Simulation summary

Ni3Au2CuSn2 (Pm, No. 6), ε_[100] = -1.2%, uniaxial / DFT (r2SCAN) / cell parameter a: 5.345 Å / lattice parameter b: 4.460 Å / length of lattice vector c: 5.601 Å / calculated density: 12.13 g/cm3 / average nearest-neighbor distance ⟨dNN⟩: 2.591 Å / minimum first-shell distance around Cu: 2.579 Å
LaSc3S6 (Imm2, No. 44) / MACE-MPA-0+D3(BJ) (machine-learned potential) (remark: without LO-TO splitting) / maximum zone-center phonon frequency (no LO-TO splitting): 378 cm^-1
C8H6Se2 (P21/c, No. 14), P = 1 GPa / rVV10 (remark: doubtful: two programs disagree under rVV10) / effective mass of electrons: 1.93 m0
MgCu2TiSe4 (I-4, No. 82) / hybrid DFT (HSE06) / formation energy: -0.89 eV atom⁻¹